Calculated properties

DFT-LDA run on Ge2SiC (P3m1), (11-20) facet, 3.5 Å film finished: density of states within about 0.2 eV of the Fermi energy = 0.128 states/eV per atom
PET-OMAD-S (machine-learned potential) run on Ta2NbC3 (Immm), (001) surface, 19.0 Å film finished: E_surf = 3.51 J m-2
MACE-MPA-0 (machine-learned potential) run on TiNbN2 (P-6m2) finished: isotropic shear modulus μ (Hill approximation) = 176.2 GPa, VRH-averaged elastic modulus E = 439.4 GPa, elastic modulus C11 = 561.0 GPa, elastic modulus C12 = 160.3 GPa, elastic modulus C13 = 162.4 GPa, elastic modulus C33 = 512.2 GPa
LAK run on ordered Ge0.0625Si0.9375 (Amm2), neutral missing Si atom (site 6 of 8), 32-atom cell, Si-rich (remark: doubtful: it includes the strain energy of another functional's geometry) finished: E_form = 4.17 eV